Relaxed structures from a DFT study of HBr adsorbed on β-Si3N4(10-10) with 4.5 NH2 and 4.5 NH per nm²

They can include metastable forms and reference structures, such as a clean host or a free molecule. Learned potentials proposed many of the starting structures, and made any amorphous part.

A slab (BrH31N54Si36), relaxed in r2SCAN+rVV10 with the first 48 atoms held:
122
Lattice="11.5584 0 0 -1.5723 11.451 0 0 0 26" pbc="T T F"
H 10.957 0.417 5
H 8.768 2.325 5
H 6.58 4.234 5
H 4.391 6.143 5
H 2.203 8.051 5
H 0.014 9.96 5
H 4.838 0.961 6.159
H 2.649 2.869 6.159
H 0.461 4.778 6.159
H 9.831 6.686 6.159
H 7.642 8.595 6.159
H 5.454 10.504 6.159
Si 10.872 0.317 6.477
Si 8.683 2.225 6.477
Si 6.495 4.134 6.477
Si 4.306 6.042 6.477
Si 2.118 7.951 6.477
Si -0.071 9.859 6.477
N 5.232 0.477 6.955
N 9.247 0.663 6.975
N 3.044 2.386 6.955
N 7.058 2.571 6.975
N 0.855 4.294 6.955
N 4.87 4.48 6.975
N 10.225 6.203 6.955
N 2.681 6.388 6.975
N 8.037 8.111 6.955
N 0.493 8.297 6.975
N 5.848 10.02 6.955
N 9.863 10.205 6.975
N 0.355 1.511 7.179
N 9.725 3.42 7.179
N 7.536 5.328 7.179
N 5.348 7.237 7.179
N 3.159 9.145 7.179
N 0.971 11.054 7.179
Si 1.998 1.187 7.629
Si -0.191 3.095 7.629
Si 9.18 5.003 7.629
Si 6.991 6.912 7.629
Si 4.803 8.82 7.629
Si 2.614 10.729 7.629
Si 6.138 1.516 7.997
Si 3.95 3.425 7.997
Si 1.761 5.333 7.997
Si -0.427 7.242 7.997
Si 8.943 9.15 7.997
Si 6.754 11.059 7.997
N 7.254 0.598 8.938
N 5.063 2.511 8.948
N 2.881 4.421 8.949
N 0.686 6.326 8.946
N 10.056 8.232 8.945
N 7.868 10.134 8.941
N 2.118 1.273 9.363
N -0.065 3.183 9.361
N 9.306 5.092 9.362
N 7.121 7.013 9.36
N 4.913 8.904 9.351
N 2.719 10.807 9.354
Si 3.244 0.356 10.317
Si 1.059 2.269 10.319
Si 10.446 4.192 10.312
Si 8.26 6.115 10.307
Si 6.054 8.015 10.307
Si 3.855 9.9 10.307
Si 7.377 0.713 10.661
Si 5.184 2.638 10.672
Si 3.006 4.562 10.675
Si 0.822 6.479 10.671
Si 10.201 8.392 10.668
Si 8.006 10.286 10.663
N 9.025 0.416 11.114
N 6.837 2.313 11.116
N 2.459 6.142 11.14
N 0.275 8.059 11.14
N 9.648 9.974 11.124
N 4.651 4.226 11.166
N 4.149 1.436 11.305
N 1.968 3.349 11.302
N -0.21 5.259 11.303
N 9.172 7.173 11.284
N 6.966 9.083 11.277
N 4.76 10.976 11.264
N 0.167 1.256 11.416
N 9.548 3.154 11.398
N 7.363 5.069 11.387
N 5.164 6.979 11.382
N 2.972 8.874 11.387
N 0.786 10.788 11.403
Si 7.908 3.481 11.737
Si 5.716 5.411 11.832
Si 10.081 1.553 11.859
Si 3.526 7.302 11.859
Si 1.347 9.21 11.872
Si -0.847 11.117 11.867
H 4.407 1.079 12.219
H 2.274 2.939 12.174
H 0.112 4.844 12.166
H 9.341 6.875 12.234
H 6.774 9.088 12.269
H 4.715 10.909 12.281
N 9.885 1.294 13.536
N 7.679 3.286 13.55
N 5.734 5.197 13.57
N 3.479 7.008 13.56
N 1.307 8.937 13.574
N -0.917 10.826 13.568
H 7.374 2.316 13.822
H 6.882 3.941 13.806
H 9.047 0.859 13.915
H 2.555 7.207 13.934
H 4.792 5.237 13.952
H 6.24 5.955 14.022
H 0.405 9.163 13.979
H 9.728 11.007 13.964
H 8.509 3.503 14.092
H 4.134 7.577 14.089
H 2.025 9.437 14.089
H -0.224 11.322 14.116
H 10.46 1.727 14.241
Br 6.619 0.343 14.487

A slab (BrH31N54Si36), relaxed in r2SCAN+rVV10 with the first 48 atoms held:
122
Lattice="11.5584 0 0 -1.5723 11.451 0 0 0 26" pbc="T T F"
H 10.957 0.417 5
H 8.768 2.325 5
H 6.58 4.234 5
H 4.391 6.143 5
H 2.203 8.051 5
H 0.014 9.96 5
H 4.838 0.961 6.159
H 2.649 2.869 6.159
H 0.461 4.778 6.159
H 9.831 6.686 6.159
H 7.642 8.595 6.159
H 5.454 10.504 6.159
Si 10.872 0.317 6.477
Si 8.683 2.225 6.477
Si 6.495 4.134 6.477
Si 4.306 6.042 6.477
Si 2.118 7.951 6.477
Si -0.071 9.859 6.477
N 5.232 0.477 6.955
N 9.247 0.663 6.975
N 3.044 2.386 6.955
N 7.058 2.571 6.975
N 0.855 4.294 6.955
N 4.87 4.48 6.975
N 10.225 6.203 6.955
N 2.681 6.388 6.975
N 8.037 8.111 6.955
N 0.493 8.297 6.975
N 5.848 10.02 6.955
N 9.863 10.205 6.975
N 0.355 1.511 7.179
N 9.725 3.42 7.179
N 7.536 5.328 7.179
N 5.348 7.237 7.179
N 3.159 9.145 7.179
N 0.971 11.054 7.179
Si 1.998 1.187 7.629
Si -0.191 3.095 7.629
Si 9.18 5.003 7.629
Si 6.991 6.912 7.629
Si 4.803 8.82 7.629
Si 2.614 10.729 7.629
Si 6.138 1.516 7.997
Si 3.95 3.425 7.997
Si 1.761 5.333 7.997
Si -0.427 7.242 7.997
Si 8.943 9.15 7.997
Si 6.754 11.059 7.997
N 7.25 0.599 8.944
N 5.062 2.508 8.946
N 2.875 4.418 8.945
N 0.685 6.326 8.944
N 10.056 8.235 8.945
N 7.867 10.142 8.945
N 2.125 1.268 9.359
N -0.062 3.177 9.359
N 9.308 5.085 9.359
N 7.119 6.994 9.358
N 4.929 8.901 9.357
N 2.737 10.807 9.357
Si 3.243 0.346 10.31
Si 1.054 2.255 10.311
Si 10.425 4.164 10.31
Si 8.236 6.073 10.309
Si 6.048 7.983 10.31
Si 3.858 9.887 10.307
Si 7.372 0.727 10.669
Si 5.183 2.633 10.673
Si 2.995 4.545 10.671
Si 0.806 6.453 10.67
Si 10.176 8.362 10.671
Si 7.987 10.269 10.671
N 9.006 0.394 11.143
N 6.819 2.303 11.148
N 4.627 4.209 11.149
N 2.441 6.121 11.143
N 0.252 8.028 11.144
N 9.622 9.938 11.146
N 4.139 1.424 11.307
N 1.954 3.333 11.309
N -0.232 5.238 11.308
N 9.141 7.144 11.307
N 6.953 9.053 11.303
N 4.758 10.966 11.287
N 0.161 1.216 11.375
N 9.532 3.122 11.372
N 7.34 5.031 11.368
N 5.154 6.941 11.371
N 2.966 8.851 11.375
N 0.777 10.757 11.373
Si 10.088 1.546 11.843
Si 7.903 3.458 11.845
Si 5.711 5.366 11.841
Si 3.524 7.274 11.847
Si 1.335 9.182 11.844
Si -0.853 11.09 11.847
H 2.333 2.877 12.129
H 0.155 4.778 12.123
H 9.523 6.686 12.124
H 7.308 8.615 12.143
H 4.483 0.998 12.158
H 5.008 10.609 12.199
N 10.028 1.278 13.551
N 7.844 3.22 13.562
N 5.665 5.113 13.555
N 3.468 7.011 13.556
N 1.28 8.921 13.555
N -0.901 10.833 13.558
H 9.107 1.443 13.943
H 6.972 3.586 13.941
H 4.742 5.307 13.932
H 2.561 7.261 13.939
H 0.37 9.167 13.935
H 9.747 11.078 13.939
H 10.701 1.814 14.087
H 8.614 3.651 14.06
H 6.33 5.684 14.065
H 4.181 7.511 14.075
H 1.983 9.444 14.065
H -0.199 11.357 14.069
Br 6.137 0.789 14.72
H 3.81 11.236 15.393

A slab (BrH31N54Si36), relaxed in r2SCAN+rVV10 with the first 48 atoms held:
122
Lattice="11.5584 0 0 -1.5723 11.451 0 0 0 26" pbc="T T F"
H 10.957 0.417 5
H 8.768 2.325 5
H 6.58 4.234 5
H 4.391 6.143 5
H 2.203 8.051 5
H 0.014 9.96 5
H 4.838 0.961 6.159
H 2.649 2.869 6.159
H 0.461 4.778 6.159
H 9.831 6.686 6.159
H 7.642 8.595 6.159
H 5.454 10.504 6.159
Si 10.872 0.317 6.477
Si 8.683 2.225 6.477
Si 6.495 4.134 6.477
Si 4.306 6.042 6.477
Si 2.118 7.951 6.477
Si -0.071 9.859 6.477
N 5.232 0.477 6.955
N 9.247 0.663 6.975
N 3.044 2.386 6.955
N 7.058 2.571 6.975
N 0.855 4.294 6.955
N 4.87 4.48 6.975
N 10.225 6.203 6.955
N 2.681 6.388 6.975
N 8.037 8.111 6.955
N 0.493 8.297 6.975
N 5.848 10.02 6.955
N 9.863 10.205 6.975
N 0.355 1.511 7.179
N 9.725 3.42 7.179
N 7.536 5.328 7.179
N 5.348 7.237 7.179
N 3.159 9.145 7.179
N 0.971 11.054 7.179
Si 1.998 1.187 7.629
Si -0.191 3.095 7.629
Si 9.18 5.003 7.629
Si 6.991 6.912 7.629
Si 4.803 8.82 7.629
Si 2.614 10.729 7.629
Si 6.138 1.516 7.997
Si 3.95 3.425 7.997
Si 1.761 5.333 7.997
Si -0.427 7.242 7.997
Si 8.943 9.15 7.997
Si 6.754 11.059 7.997
N 7.258 0.596 8.947
N 5.064 2.498 8.94
N 2.87 4.411 8.94
N 0.689 6.329 8.948
N 10.063 8.241 8.952
N 7.875 10.144 8.952
N 2.105 1.278 9.349
N -0.079 3.196 9.353
N 9.289 5.097 9.362
N 7.104 7.004 9.362
N 4.918 8.914 9.361
N 2.732 10.826 9.352
Si 3.261 0.39 10.294
Si 1.066 2.303 10.294
Si 10.423 4.193 10.312
Si 8.224 6.09 10.322
Si 6.04 7.996 10.321
Si 3.862 9.918 10.312
Si 7.383 0.747 10.673
Si 5.193 2.64 10.664
Si 3.007 4.547 10.663
Si 0.83 6.459 10.674
Si 10.194 8.359 10.679
Si 7.991 10.283 10.677
N 6.838 2.329 11.133
N 4.647 4.222 11.104
N 2.472 6.132 11.136
N 9.026 0.417 11.151
N 0.279 8.039 11.158
N 9.64 9.948 11.171
N 4.16 1.438 11.284
N 1.958 3.356 11.289
N -0.222 5.26 11.302
N 9.154 7.157 11.295
N 6.967 9.068 11.279
N 0.774 10.8 11.349
N 4.777 10.986 11.283
N 0.153 1.262 11.35
N 9.53 3.168 11.395
N 7.331 5.077 11.42
N 5.153 6.978 11.421
N 2.961 8.897 11.394
Si -0.848 11.156 11.731
Si 10.084 1.592 11.842
Si 1.322 9.235 11.842
Si 7.89 3.489 11.862
Si 5.675 5.379 11.861
Si 3.501 7.318 11.862
H 0.074 4.853 12.179
H 9.388 6.795 12.208
H 3.881 1.505 12.264
H 2.112 3.053 12.253
H 6.952 8.906 12.275
H 4.51 11.05 12.254
N 5.407 5.058 13.521
N 10.092 1.335 13.563
N 7.832 3.177 13.562
N 3.207 7.21 13.563
N 1.079 9.206 13.565
N -0.887 11.102 13.557
H 4.76 4.339 13.818
H 1.33 0.395 13.915
H 3.39 6.291 13.946
H -0.506 10.196 13.879
H 9.722 11.345 13.882
H 9.171 1.516 13.954
H 10.744 1.953 14.042
H 6.902 3.255 13.953
H 1.389 8.318 13.954
H 1.608 9.936 14.039
H 8.455 3.745 14.124
H 3.708 7.885 14.128
H 5.837 5.545 14.289
Br 2.786 2.075 14.387

A slab (BrH31N54Si36), relaxed in r2SCAN+rVV10 with the first 48 atoms held:
122
Lattice="11.5584 0 0 -1.5723 11.451 0 0 0 26" pbc="T T F"
H 10.957 0.417 5
H 8.768 2.325 5
H 6.58 4.234 5
H 4.391 6.143 5
H 2.203 8.051 5
H 0.014 9.96 5
H 4.838 0.961 6.159
H 2.649 2.869 6.159
H 0.461 4.778 6.159
H 9.831 6.686 6.159
H 7.642 8.595 6.159
H 5.454 10.504 6.159
Si 10.872 0.317 6.477
Si 8.683 2.225 6.477
Si 6.495 4.134 6.477
Si 4.306 6.042 6.477
Si 2.118 7.951 6.477
Si -0.071 9.859 6.477
N 5.232 0.477 6.955
N 9.247 0.663 6.975
N 3.044 2.386 6.955
N 7.058 2.571 6.975
N 0.855 4.294 6.955
N 4.87 4.48 6.975
N 10.225 6.203 6.955
N 2.681 6.388 6.975
N 8.037 8.111 6.955
N 0.493 8.297 6.975
N 5.848 10.02 6.955
N 9.863 10.205 6.975
N 0.355 1.511 7.179
N 9.725 3.42 7.179
N 7.536 5.328 7.179
N 5.348 7.237 7.179
N 3.159 9.145 7.179
N 0.971 11.054 7.179
Si 1.998 1.187 7.629
Si -0.191 3.095 7.629
Si 9.18 5.003 7.629
Si 6.991 6.912 7.629
Si 4.803 8.82 7.629
Si 2.614 10.729 7.629
Si 6.138 1.516 7.997
Si 3.95 3.425 7.997
Si 1.761 5.333 7.997
Si -0.427 7.242 7.997
Si 8.943 9.15 7.997
Si 6.754 11.059 7.997
N 7.249 0.598 8.946
N 5.061 2.507 8.946
N 2.874 4.416 8.945
N 0.684 6.325 8.944
N 10.055 8.233 8.944
N 7.87 10.147 8.942
N 2.124 1.266 9.358
N -0.063 3.175 9.359
N 9.308 5.085 9.358
N 7.119 6.994 9.36
N 4.931 8.905 9.359
N 2.736 10.805 9.357
Si 3.237 0.34 10.309
Si 1.051 2.25 10.31
Si 10.421 4.158 10.31
Si 8.232 6.065 10.307
Si 6.042 7.979 10.311
Si 3.853 9.883 10.309
Si 7.369 0.724 10.671
Si 5.18 2.631 10.673
Si 2.991 4.54 10.672
Si 0.803 6.449 10.67
Si 10.176 8.358 10.669
Si 7.983 10.266 10.67
N 9.001 0.388 11.146
N 2.435 6.115 11.143
N 0.249 8.024 11.145
N 9.617 9.93 11.143
N 6.813 2.296 11.151
N 4.624 4.204 11.151
N 4.136 1.418 11.306
N 1.949 3.328 11.308
N -0.239 5.236 11.309
N 9.133 7.143 11.311
N 6.969 9.03 11.322
N 4.762 10.957 11.292
N 0.157 1.208 11.37
N 9.526 3.116 11.367
N 7.337 5.025 11.365
N 5.145 6.932 11.361
N 2.962 8.845 11.374
N 0.772 10.752 11.372
Si 10.086 1.542 11.845
Si 7.898 3.452 11.847
Si 5.708 5.362 11.845
Si 3.519 7.266 11.847
Si 1.332 9.177 11.849
Si -0.859 11.083 11.845
H 7.515 8.459 11.963
H 4.489 0.981 12.147
H 2.333 2.87 12.125
H 0.15 4.775 12.122
H 9.538 6.67 12.111
H 5.011 10.596 12.203
N 10.037 1.287 13.554
N 7.847 3.2 13.557
N 5.666 5.115 13.556
N 3.464 6.997 13.553
N 1.283 8.919 13.558
N -0.915 10.817 13.554
H 9.124 1.506 13.941
H 6.944 3.468 13.94
H 4.755 5.361 13.935
H 2.546 7.214 13.932
H 0.381 9.179 13.948
H 9.726 11.041 13.932
H 10.735 1.811 14.07
H 8.565 3.703 14.067
H 6.362 5.658 14.056
H 4.152 7.536 14.067
H 2.008 9.405 14.071
H -0.225 11.346 14.075
Br 6.31 9.507 14.341
H 6.068 9.764 15.723

A slab (BrH31N54Si36), relaxed in r2SCAN+rVV10 with the first 48 atoms held:
122
Lattice="11.5584 0 0 -1.5723 11.451 0 0 0 26" pbc="T T F"
H 10.957 0.417 5
H 8.768 2.325 5
H 6.58 4.234 5
H 4.391 6.143 5
H 2.203 8.051 5
H 0.014 9.96 5
H 4.838 0.961 6.159
H 2.649 2.869 6.159
H 0.461 4.778 6.159
H 9.831 6.686 6.159
H 7.642 8.595 6.159
H 5.454 10.504 6.159
Si 10.872 0.317 6.477
Si 8.683 2.225 6.477
Si 6.495 4.134 6.477
Si 4.306 6.042 6.477
Si 2.118 7.951 6.477
Si -0.071 9.859 6.477
N 5.232 0.477 6.955
N 9.247 0.663 6.975
N 3.044 2.386 6.955
N 7.058 2.571 6.975
N 0.855 4.294 6.955
N 4.87 4.48 6.975
N 10.225 6.203 6.955
N 2.681 6.388 6.975
N 8.037 8.111 6.955
N 0.493 8.297 6.975
N 5.848 10.02 6.955
N 9.863 10.205 6.975
N 0.355 1.511 7.179
N 9.725 3.42 7.179
N 7.536 5.328 7.179
N 5.348 7.237 7.179
N 3.159 9.145 7.179
N 0.971 11.054 7.179
Si 1.998 1.187 7.629
Si -0.191 3.095 7.629
Si 9.18 5.003 7.629
Si 6.991 6.912 7.629
Si 4.803 8.82 7.629
Si 2.614 10.729 7.629
Si 6.138 1.516 7.997
Si 3.95 3.425 7.997
Si 1.761 5.333 7.997
Si -0.427 7.242 7.997
Si 8.943 9.15 7.997
Si 6.754 11.059 7.997
N 7.251 0.6 8.945
N 5.062 2.508 8.944
N 2.874 4.416 8.946
N 0.686 6.326 8.945
N 10.056 8.234 8.945
N 7.867 10.143 8.945
N 2.122 1.266 9.357
N -0.064 3.176 9.359
N 9.308 5.085 9.359
N 7.12 6.994 9.359
N 4.931 8.903 9.358
N 2.741 10.809 9.357
Si 3.242 0.345 10.307
Si 1.055 2.254 10.31
Si 10.424 4.163 10.31
Si 8.236 6.072 10.31
Si 6.048 7.982 10.309
Si 3.859 9.891 10.309
Si 7.371 0.726 10.671
Si 5.183 2.635 10.669
Si 2.995 4.542 10.673
Si 0.806 6.453 10.671
Si 10.176 8.362 10.67
Si 7.987 10.27 10.671
N 9.006 0.395 11.145
N 6.817 2.303 11.143
N 4.63 4.211 11.147
N 2.439 6.118 11.149
N 0.252 8.029 11.144
N 9.622 9.937 11.144
N 4.143 1.423 11.288
N 1.95 3.333 11.306
N -0.235 5.241 11.309
N 9.138 7.146 11.308
N 6.952 9.053 11.307
N 4.765 10.961 11.303
N 0.161 1.215 11.373
N 9.531 3.124 11.375
N 7.343 5.03 11.373
N 5.153 6.94 11.369
N 2.965 8.849 11.371
N 0.778 10.759 11.374
Si 10.089 1.547 11.847
Si 7.899 3.454 11.843
Si 5.714 5.366 11.845
Si 3.523 7.274 11.841
Si 1.336 9.182 11.846
Si -0.853 11.09 11.844
H 0.148 4.782 12.126
H 9.526 6.685 12.121
H 7.335 8.594 12.124
H 5.119 10.523 12.143
H 4.405 1.057 12.193
H 2.287 2.913 12.164
N 10.041 1.288 13.558
N 7.841 3.186 13.551
N 5.65 5.124 13.56
N 3.477 7.022 13.555
N 1.282 8.921 13.555
N -0.904 10.832 13.556
H 9.131 1.531 13.939
H 6.921 3.354 13.944
H 4.776 5.49 13.936
H 2.555 7.22 13.933
H 0.374 9.168 13.94
H 9.747 11.085 13.939
H 10.743 1.813 14.068
H 8.517 3.718 14.086
H 6.418 5.548 14.067
H 4.146 7.59 14.064
H 1.993 9.424 14.072
H -0.195 11.35 14.061
Br 3.983 2.702 14.748
H 3.239 1.694 15.427

A slab (BrH31N54Si36), relaxed in r2SCAN+rVV10 with the first 48 atoms held:
122
Lattice="11.5584 0 0 -1.5723 11.451 0 0 0 26" pbc="T T F"
H 10.957 0.417 5
H 8.768 2.325 5
H 6.58 4.234 5
H 4.391 6.143 5
H 2.203 8.051 5
H 0.014 9.96 5
H 4.838 0.961 6.159
H 2.649 2.869 6.159
H 0.461 4.778 6.159
H 9.831 6.686 6.159
H 7.642 8.595 6.159
H 5.454 10.504 6.159
Si 10.872 0.317 6.477
Si 8.683 2.225 6.477
Si 6.495 4.134 6.477
Si 4.306 6.042 6.477
Si 2.118 7.951 6.477
Si -0.071 9.859 6.477
N 5.232 0.477 6.955
N 9.247 0.663 6.975
N 3.044 2.386 6.955
N 7.058 2.571 6.975
N 0.855 4.294 6.955
N 4.87 4.48 6.975
N 10.225 6.203 6.955
N 2.681 6.388 6.975
N 8.037 8.111 6.955
N 0.493 8.297 6.975
N 5.848 10.02 6.955
N 9.863 10.205 6.975
N 0.355 1.511 7.179
N 9.725 3.42 7.179
N 7.536 5.328 7.179
N 5.348 7.237 7.179
N 3.159 9.145 7.179
N 0.971 11.054 7.179
Si 1.998 1.187 7.629
Si -0.191 3.095 7.629
Si 9.18 5.003 7.629
Si 6.991 6.912 7.629
Si 4.803 8.82 7.629
Si 2.614 10.729 7.629
Si 6.138 1.516 7.997
Si 3.95 3.425 7.997
Si 1.761 5.333 7.997
Si -0.427 7.242 7.997
Si 8.943 9.15 7.997
Si 6.754 11.059 7.997
N 7.248 0.594 8.939
N 5.065 2.511 8.947
N 10.063 8.23 8.948
N 7.869 10.132 8.94
N 2.881 4.424 8.952
N 0.694 6.326 8.952
N 4.91 8.912 9.349
N 2.108 1.282 9.362
N -0.078 3.189 9.362
N 9.293 5.097 9.362
N 7.108 7.009 9.352
N 2.726 10.831 9.352
Si 3.241 0.376 10.311
Si 1.042 2.275 10.322
Si 10.416 4.179 10.322
Si 8.239 6.101 10.313
Si 6.066 8.025 10.294
Si 3.87 9.937 10.293
Si 7.383 0.73 10.662
Si 5.205 2.642 10.673
Si 3.013 4.542 10.678
Si 0.81 6.466 10.677
Si 10.188 8.382 10.673
Si 7.998 10.276 10.665
N 9.024 0.407 11.105
N 6.847 2.314 11.132
N 9.643 9.964 11.134
N 4.657 4.223 11.157
N 2.46 6.131 11.17
N 0.273 8.051 11.151
N 4.154 1.443 11.301
N 1.973 3.34 11.294
N -0.215 5.252 11.28
N 5.152 6.984 11.35
N 9.154 7.17 11.283
N 2.958 8.896 11.349
N 6.965 9.073 11.285
N 4.762 10.991 11.287
N 0.149 1.261 11.418
N 9.529 3.164 11.425
N 7.34 5.08 11.398
N 0.776 10.801 11.392
Si 3.53 7.339 11.729
Si 5.7 5.419 11.844
Si 1.331 9.226 11.841
Si 10.053 1.563 11.862
Si 7.875 3.498 11.86
Si -0.862 11.125 11.863
H 4.445 1.04 12.181
H 2.196 2.987 12.213
H -0.252 5.109 12.278
H 8.881 7.239 12.252
H 6.68 9.147 12.263
H 4.91 10.691 12.254
N 9.807 1.227 13.523
N 7.566 3.369 13.558
N 5.457 5.391 13.567
N 3.487 7.284 13.556
N 1.338 8.97 13.562
N -0.911 10.824 13.566
H 9.114 0.552 13.821
H 7.669 2.432 13.924
H 3.862 6.377 13.88
H 2.537 7.532 13.878
H 4.131 8.028 13.916
H 5.781 4.508 13.955
H 5.976 6.128 14.038
H 0.417 9.148 13.955
H 1.99 9.589 14.041
H 9.724 10.954 13.96
H -0.262 11.38 14.111
H 8.099 3.995 14.15
H 10.199 1.752 14.287
Br 5.556 9.738 14.387

A slab (H30N54Si36), relaxed in r2SCAN+rVV10 with the first 48 atoms held:
120
Lattice="11.5584 0 0 -1.5723 11.451 0 0 0 26" pbc="T T F"
H 10.957 0.417 5
H 8.768 2.325 5
H 6.58 4.234 5
H 4.391 6.143 5
H 2.203 8.051 5
H 0.014 9.96 5
H 4.838 0.961 6.159
H 2.649 2.869 6.159
H 0.461 4.778 6.159
H 9.831 6.686 6.159
H 7.642 8.595 6.159
H 5.454 10.504 6.159
Si 10.872 0.317 6.477
Si 8.683 2.225 6.477
Si 6.495 4.134 6.477
Si 4.306 6.042 6.477
Si 2.118 7.951 6.477
Si -0.071 9.859 6.477
N 5.232 0.477 6.955
N 9.247 0.663 6.975
N 3.044 2.386 6.955
N 7.058 2.571 6.975
N 0.855 4.294 6.955
N 4.87 4.48 6.975
N 10.225 6.203 6.955
N 2.681 6.388 6.975
N 8.037 8.111 6.955
N 0.493 8.297 6.975
N 5.848 10.02 6.955
N 9.863 10.205 6.975
N 0.355 1.511 7.179
N 9.725 3.42 7.179
N 7.536 5.328 7.179
N 5.348 7.237 7.179
N 3.159 9.145 7.179
N 0.971 11.054 7.179
Si 1.998 1.187 7.629
Si -0.191 3.095 7.629
Si 9.18 5.003 7.629
Si 6.991 6.912 7.629
Si 4.803 8.82 7.629
Si 2.614 10.729 7.629
Si 6.138 1.516 7.997
Si 3.95 3.425 7.997
Si 1.761 5.333 7.997
Si -0.427 7.242 7.997
Si 8.943 9.15 7.997
Si 6.754 11.059 7.997
N 7.249 0.6 8.946
N 5.062 2.509 8.946
N 2.873 4.413 8.941
N 0.685 6.324 8.943
N 10.06 8.235 8.948
N 7.867 10.143 8.947
N 2.119 1.269 9.358
N -0.066 3.179 9.357
N 9.303 5.09 9.357
N 7.115 6.997 9.359
N 4.931 8.906 9.357
N 2.737 10.81 9.358
Si 3.23 0.341 10.309
Si 1.038 2.245 10.31
Si 10.413 4.16 10.305
Si 8.234 6.078 10.309
Si 6.045 7.987 10.309
Si 3.853 9.887 10.307
Si 7.367 0.721 10.675
Si 5.179 2.625 10.673
Si 2.985 4.52 10.663
Si 0.797 6.442 10.668
Si 10.184 8.365 10.679
Si 7.997 10.268 10.677
N 2.429 6.09 11.133
N 9.632 9.937 11.149
N 8.998 0.388 11.152
N 6.809 2.298 11.151
N 4.617 4.2 11.154
N 0.263 8.013 11.165
N 4.134 1.417 11.304
N 1.946 3.315 11.314
N -0.239 5.227 11.309
N 9.143 7.144 11.308
N 6.951 9.052 11.309
N 4.752 10.959 11.307
N 0.137 1.214 11.364
N 9.511 3.122 11.353
N 7.327 5.038 11.366
N 5.136 6.945 11.368
N 2.956 8.834 11.354
N 0.759 10.755 11.362
Si 10.074 1.552 11.846
Si 7.89 3.46 11.842
Si 5.697 5.368 11.829
Si 3.492 7.263 11.81
Si 1.323 9.204 11.852
Si -0.861 11.114 11.886
H 4.48 0.98 12.148
H 2.353 2.823 12.101
H 0.17 4.741 12.098
H 9.521 6.686 12.127
H 7.328 8.598 12.131
H 5.118 10.513 12.138
N 5.652 5.108 13.544
N 3.253 7.041 13.511
N 10.026 1.337 13.556
N 7.851 3.221 13.554
N 1.194 9.156 13.574
N -0.879 11.063 13.597
H 2.804 6.197 13.829
H 6.953 3.492 13.943
H 9.126 1.588 13.952
H 4.735 5.149 13.961
H 1.707 8.374 13.966
H 1.517 10.009 14.017
H -0.509 10.202 13.981
H 9.77 11.282 13.986
H 10.757 1.82 14.063
H 8.575 3.725 14.053
H 6.278 5.692 14.086
H 3.907 7.396 14.191
